Simulation summary

MnFe5Ga4 [Pmmm]
functional: r2SCAN meta-GGA
shear modulus μ: 40 GPa
E-modulus: 109 GPa

RbInO [C2/m]
functional: r2SCAN+rVV10
shear modulus μ: 16 GPa
E-modulus: 41 GPa

CaCuIn2 [Cmcm]
functional: DFT (PBEsol)
shear modulus μ: 36 GPa
E-modulus: 91 GPa

ordered Zr0.8Ti0.2N [I4/m]
functional: r2SCAN meta-GGA
shear modulus μ: 158 GPa
E-modulus: 395 GPa